Simulation summary

Compound & Space group & Theory & r2SCAN electron mean free path at room temperature [nm] \\
\hline
Na$_{2}$MgP & P4/nmm, No. 129 & phonons alone in r²SCAN, at 300 K & 37.4 \\
Zr2CN & P4/mmm & phonons alone in r²SCAN, at 300 K & 8.6 \\
Nb2N3 & P-4m2 & phonons alone in r²SCAN, at 300 K & 3.0 \\
TiBeSi & P6$_{3}$/mmc, No. 194 & phonons alone in r²SCAN, at 300 K & 16.5 \\